Calculated properties

| formula | space group | theory | result |
|---|---|---|---|
| (NH4)2Co[B6O7(OH)6]2·4H2O | P-1 | r²SCAN+U+rVV10 | ΔE to next VB (same spin) 0.13 eV; energy separation between the spin-up and spin-down valence-band maxima 0.26 eV |
| rhodochrosite (MnCO3) | R-3c | r²SCAN+U | ΔE to next VB (same spin) 0.09 eV |